DFT results

Task: estimate the r2SCAN+rVV10 result for the band of the Si-O stretch of OH bonded to Si (mixed with the motion of the slab's own bonds; 3 modes per cell) at the reacting site after the step O-H* + SiMe3(NMe2) → O-SiMe3* + HNMe2 on hydroxylated α-cristobalite SiO₂(101) (single silanols, 4.9 OH/nm²) (1.6 nm² surface cell) (remark: not checked against measurements; the product may have lower forms).
Answer: infrared band strength per cell for out-of-plane polarisation 52 km/mol